Computed values

At the RPBE at r²SCAN's lattice level, a nearest-neighbor H_i–C_Al pair in α-Al2O3 (charge 0, C3 symmetry, local vibrational mode: the 3rd highest of 4) (remark: its lab check passed, but had no case like this) shows a harmonic frequency of 998 cm^-1.

According to HSE06 at r²SCAN's lattice, a nearest-neighbor Vac_N–B_Si pair in β-Si3N4 (charge +2, Cs symmetry, local vibrational mode: the only one, mainly a stretch of N-B) (remark: may lie within the host's longitudinal optical band) has a harmonic frequency of 1190 cm^-1.

At the GGA-PBEsol level, the band of the rock of SbH2 bonded to Si (one mode per cell) at the reacting site after the step SbH3(g) → SbH2* + H* (at the two atoms of one dimer (bare Si and bare Si)) on pristine Si(001)(2×1) (cell area 2.4 nm²) (remark: the product may have lower forms) shows a harmonic vibrational frequency of 519 cm^-1.

At the rev-vdW-DF2 level, the band of the rock of CH3 bonded to N (the 2nd highest in wavenumber of 3 such; 2 modes per cell) at the reacting site before the step O-Hf(C5H5)(NMe2)2* → O-HfH(C5H5)(NMe2)* + MeN=CH2 (earlier: HfCp(NMe2)3 binds at O-H and loses NMe2 as HNMe2) on OH-terminated α-cristobalite SiO2(101) with 4.9 single Si-OH groups per nm² (cell area 1.6 nm²) (remark: such values missed their lab check in r2SCAN+rVV10) shows an intensity-weighted centroid of the harmonic frequencies of 1128 cm^-1.

According to r²SCAN, a nearest-neighbor H_i–F_i pair in zincblende SiGe (F-43m) (an ordered alloy, charge 0, C3v symmetry, local vibrational mode: the 3rd highest of 5, a bend or wag of H across its bonds to Ge and Si, 2-fold degenerate) has a harmonic frequency of 476 cm^-1 and a harmonic wavenumber for a supercell of 64 lattice sites with single-k-point sampling of 475 cm^-1.

According to HSE06 at r²SCAN's lattice, a nearest-neighbor H_i–Ca_Hf pair in monoclinic HfO2 (P21/c) (charge -1, C1 symmetry, local vibrational mode: the 2nd highest of 3, a bend or wag of H across its bond to O) has a harmonic frequency of 1252 cm^-1.

At the r²SCAN level, a complex of an interstitial H atom and substitutional vanadium on the Si site in 4H-SiC (P63mc) (4H polytype, charge +2, C3v symmetry, local vibrational mode: the only one found about its light atoms, mainly a stretch of C-H) (remark: further local modes may be missing) shows a harmonic frequency of 3133 cm^-1, an ω_harm (defect H → D) of 2284 cm^-1 and a wavenumber ν̃ in the harmonic approximation (C-13 rather than C-12 at a site 1.09 Å away from the defect's H) of 3126 cm^-1.

According to PBEsol at r²SCAN's lattice, a nearest-neighbor H_i–Ge_Ga pair in β-Ga2O3 (C2/m) (charge 0, at a 4-fold site of Ga, C1 symmetry, local vibrational mode: the 2nd highest of 3, mainly a stretch of Ga-H) has a harmonic frequency of 1281 cm^-1.